r2SCAN+rVV10 run on AlN(0001) with 75% OH and 25% H2O on the top-layer Al sites, surface O atom (bonded to 2 H and Al; donating an H bond to Cl, donating an H bond to O; level with the adsorbate-free surface's top heavy atom) beside intact adsorbed ZrCl4, θ = 1.00 nm⁻² (remark: the slab has an unscreened polarization field; the surface is metastable, as it has a lower form; partly dissociated, with a bond stretched by over 18%; a bond of the surface opens) finished: shortest O-H bond distance = 0.99 angstrom, max. O-H bond distance = 1.03 angstrom, d(O–Al) = 1.83 angstrom, H-bond distance between its own H and the accepting O atom = 1.53 angstrom, H-bond distance between its own H and the accepting Cl atom = 2.07 angstrom